Calculated properties

| Crystal | Space group | Case | Theory | Remark | Result |
|---|---|---|---|---|---|
| Si6GeC5 | P31m | -3% uniaxial strain along [11-20] | PET-MAD-S 1.6+D3(BJ) (machine-learned potential) | - | ΔE vs. the undeformed cell 12.47 meV/atom; uniaxial tensile stress (negative in compression) -11.56 GPa |
| rutile GeO2 | P42/mnm | +1.5% biaxial strain in the (001) plane, other dimensions held | rigid-ion Morse (force field) | - | ΔE vs. the undeformed cell 7.652 meV/atom; mean in-plane normal stress in the tension-positive convention 8.271 GPa |
| anatase TiO2 | I41/amd | +1.2% biaxial strain in the (001) plane | Buckingham (force field) | - | ΔE vs. the undeformed cell 4.243 meV/atom; mean in-plane normal stress in the tension-positive convention 4.915 GPa |
| Sc3InAlN5 | Cm | +1.2% biaxial strain in the (100) plane | SevenNet-l3i5+D3(BJ) (machine-learned potential) | - | ΔE vs. the undeformed cell 3.907 meV/atom; mean in-plane normal stress in the tension-positive convention 4.679 GPa |
| SnGe6Pb | Pm | -1% biaxial strain in the (100) plane | GFN1-xTB (tight binding) | - | ΔE vs. the undeformed cell 1.610 meV/atom; mean in-plane normal stress in the tension-positive convention -1.012 GPa |
| Ta5NbC6 | C2/m | -0.8% uniaxial strain along [100] | PET-OMAD-S (machine-learned potential) | - | ΔE vs. the undeformed cell 0.654 meV/atom; uniaxial tensile stress (negative in compression) -2.358 GPa |
| SnGe5Se6 | Pm | -0.5% biaxial strain in the (001) plane | DFT (PBEsol) | - | ΔE vs. the undeformed cell 0.475 meV/atom; mean in-plane normal stress in the tension-positive convention -0.697 GPa |
| Sr2MnS4 | I4/mmm | +1.2% biaxial strain in the (001) plane | DFT (PBEsol) | doubtful | ΔE vs. the undeformed cell 2.094 meV/atom |
| Hf3ZrN2 | Amm2 | -1% biaxial strain in the (001) plane | PET-OMAD-S (machine-learned potential) | - | ΔE vs. the undeformed cell 3.885 meV/atom; mean in-plane normal stress in the tension-positive convention -4.151 GPa |
| ScGe2SbTe5 | P3m1 | -3% biaxial strain in the (0001) plane | rev-vdW-DF2 | - | ΔE vs. the undeformed cell 14.41 meV/atom; mean in-plane normal stress in the tension-positive convention -2.714 GPa |
| Al3NO3 | R-3m | +2% uniaxial strain along [0001], other dimensions held | PET-OMat-S+D3(BJ) (machine-learned potential) | - | ΔE vs. the undeformed cell 5.284 meV/atom; uniaxial tensile stress (negative in compression) 9.102 GPa |
| BaAg2ZrTe4 | Cmm2 | +2% uniaxial strain along [100] | DFT (PBE) | - | ΔE vs. the undeformed cell 1.145 meV/atom; uniaxial tensile stress (negative in compression) 0.517 GPa |
| Mn3PtO | P-4m2 | +1.6% uniaxial strain along [110], other dimensions held | MACE-MPA-0 (machine-learned potential) | doubtful | ΔE vs. the undeformed cell 1.408 meV/atom; uniaxial tensile stress (negative in compression) 1.772 GPa |
| beta-Li3PO4 | Pmn21 | +1.5% biaxial strain in the (100) plane, other dimensions held | DFT (PBE) | - | ΔE vs. the undeformed cell 1.687 meV/atom; mean in-plane normal stress in the tension-positive convention 2.348 GPa |
| YNbO4 | P21 | -1% biaxial strain in the (001) plane | PET-OMat-S (machine-learned potential) | - | ΔE vs. the undeformed cell 2.337 meV/atom; mean in-plane normal stress in the tension-positive convention -3.062 GPa |
| Ba2PbSnO6 | P4/mmm | +0.5% biaxial strain in the (001) plane | r2SCAN meta-GGA | - | ΔE vs. the undeformed cell 0.532 meV/atom; mean in-plane normal stress in the tension-positive convention 1.430 GPa |